Computed values

Calculations on triclinic V2Ni13 (100) in No. 2 (8.5-Å-thick slab) with HISS yield a WF of 4.5 eV.